Calculated properties

Formula & Space group & Functional & Result \\
\hline
CmSi$_3$N$_5$ & #19 & r2SCAN & hole mass (along c) 2.0 m_e; hole mass (along b) 3.5 m_e; hole mass (along a) 12 m_e \\
K$_2$LiNp$_2$S$_6$ & #12 & r2SCAN+rVV10 & hole mass (along b) 1.6 m_e; hole mass (at 2° from a) 4.7 m_e; hole mass (at 2° from the normal to the ab plane) 19 m_e \\
CoI2·2H2O & P-1 & r2SCAN+U+rVV10 & hole mass (along a) 0.30 m_e \\
VP$_4$O$_{12}$ & #15 & r2SCAN+U & hole mass (along c) 8.5 m_e; hole mass (along b) 22 m_e \\
Mg$_2$TaPd$_3$Sb$_3$ & #9 & r2SCAN & hole mass (along b) 0.54 m_e; hole mass (at 3° from c) 0.61 m_e; hole mass (at 3° from the normal to the bc plane) 0.71 m_e \\
CeYCu$_2$O$_2$Te$_2$ & #99 & r2SCAN & hole mass (in the ab plane) 31 m_e \\
VOF2 & P2 & r2SCAN+U & hole mass (at 15° from a) 47 m_e \\
YAl$_7$N$_8$ & #8 & r2SCAN & hole mass (at 12° from the normal to the ab plane) 4.6 m_e; hole mass (along b) 5.3 m_e; hole mass (at 12° from a) 14 m_e \\
Na$_2$Sc$_2$HfSe$_6$ & #12 & r2SCAN+rVV10 & hole mass (along a) 0.36 m_e; hole mass (along b) 0.36 m_e; hole mass (normal to the ab plane) 6.9 m_e \\
Cr2PaTiO8 & I-4m2 & r2SCAN+U & hole mass (in the ab plane) 3.6 m_e; hole mass (along c) 3.9 m_e \\
CaNi(SeO4)2 & R-3 & r2SCAN+U & hole mass (in the ab plane) 3.1 m_e; hole mass (along c) 12 m_e \\
KNaAgPS$_4$ & #82 & r2SCAN & hole mass (in the ab plane) 1.5 m_e; hole mass (along c) 1.3 m_e \\